Task: estimate the rSCAN result for SnS (stannous sulfide) [P21/m, no. 11] (ε_biax = -1% in the (001) plane) (remark: doubtful: the gap is so narrow that the bands may be inverted).
Answer: mean electron effective mass 0.21 m_e
Experiment gives unstrained SnS (Pnma) an electron mass of 0.45 m_e (density-of-states, approximate).

Q: What does HSE06+BSE give for Ge2H4O2SSe [Pc] (at 2 GPa)?
A: The refractive index at 589 nm with excitons is 2.360.